When (cyclopentadienyl)tris(dimethylamido)hafnium adsorbed on a full inhibitor layer of pyridine (bound by pyridine → C5H4N* + ½ H2; 4.7 per nm²), less one molecule per cell, on bare W(110) slab (1.48 nm² cell, gas at 10 Pa) is calculated with transition-state theory on r²SCAN+rVV10 (remark: not checked against measurements; with estimated vibrations), the log10 of the equilibrium fractional coverage by the intact molecule, ignoring reactions (250 °C) is -5.2.
We ran transition-state theory on rev-vdW-DF2//r²SCAN+rVV10 on the reaction HfCl4 → HfCl3* + Cl* at a full inhibitor layer of butylphosphonic acid (bound by BuPO3H2 + OH* → PC4H10O3* + H2O; 5.6 per nm²) on Cu2O(100) with bridging OH at an areal density of 5.6/nm², standing in for copper's native oxide (1.43 nm² cell, gas at 10 Pa) (remark: not checked against measurements; a surface atom is drawn up, over an unknown barrier; from a constrained structure, not a true saddle; the final products' energy is unknown; with estimated vibrations) and found that its log10 of the net rate per site in s⁻¹, ignoring competing reactions (150 °C) is -71.3, its log10 of the net rate per site in s⁻¹, ignoring competing reactions (250 °C) is -57.7 and its log10 of the net rate per site in s⁻¹, ignoring competing reactions (350 °C) is -48.5.